Calculated properties

We ran r²SCAN on amorphous Ge–Te–Se (7 at.% Ge, 38 at.% Te and 55 at.% Se) (remark: a learned potential made the glass) and found that its static dielectric constant is 18.9.